According to HISS, Se in Pm-3m, cubic has a density of states N(E) averaged over approximately EF ± 0.4 eV of 0.410 states/eV per atom.
According to r²SCAN+D3(BJ), a neutral missing gallium atom (V_{Ga}) (6-fold site) in Ca3Cu2Ga9 in C2/m, monoclinic (28-atom supercell) has a density of states N(E) averaged over approximately EF ± 0.4 eV of 0.264 states/eV per atom.
At the HISS level, Ge2Pt3 in Cmcm, orthorhombic shows a density of states N(E) averaged over approximately EF ± 0.4 eV of 0.304 states/eV per atom.
According to AM05, TiCrP8 in C2 has a density of states N(E) averaged over approximately EF ± 0.4 eV of 0.418 states/eV per atom, a degree of spin polarisation around EF of -18.81 % and a maximum local spin moment of 0.707 μB.
At the DFT-r2SCAN level, NbCo2Ni2Ag in Imm2 shows a density of states N(E) averaged over approximately EF ± 0.4 eV of 0.841 states/eV per atom, a degree of spin polarisation around EF of -38.14 % and a maximum local spin moment of 1.562 μB.
At the AM05 level, CrN7Ti4Zr2 in I4/mmm, tetragonal (remark: not the ground state) shows a density of states N(E) averaged over approximately EF ± 0.4 eV of 0.403 states/eV per atom, a degree of spin polarisation around EF of 0.74 % and a maximum local spin moment of 2.203 μB.
According to DFT-r2SCAN, a gallium substitutional on boron (Ga_{B}) (site 1 of 2) in B2Fe2NbTa in Amm2, orthorhombic (1 in every 10 substituted) has a density of states N(E) averaged over approximately EF ± 0.4 eV of 0.358 states/eV per atom, a degree of spin polarisation around EF of -18.39 %, a total spin magnetic moment of the cell of 21.73 μB and a maximum local spin moment of 2.751 μB.
At the SG4 level, Pt substituting for Au in Zr2AuAg in I4/mmm (1 in 8) shows a density of states N(E) averaged over approximately EF ± 0.4 eV of 0.938 states/eV per atom.
According to DFT-HSE06, a cobalt substitutional on nickel (Co_{Ni}) in Ni2PtRuSi8 in P-1, triclinic (1 in every 6 substituted) has a density of states N(E) averaged over approximately EF ± 0.4 eV of 0.194 states/eV per atom.
According to DFT-PBEsol, Co2Hf3NiSi3 in P3m1, trigonal has a density of states N(E) averaged over approximately EF ± 0.4 eV of 0.486 states/eV per atom.
At the vdW-DF2 level, neutral hydrogen at an interstitial site (H_{i}) in LaMg8Zn4 in I4/mmm, tetragonal (52-atom supercell) (remark: doubtful) shows a density of states N(E) averaged over approximately EF ± 0.4 eV of 0.360 states/eV per atom.
According to BEEF-vdW, a strontium substitutional on cesium (Sr_{Cs}) in CsKO4Pt2 in Pm, monoclinic (1 in every 4 substituted) has a density of states N(E) averaged over approximately EF ± 0.4 eV of 0.533 states/eV per atom.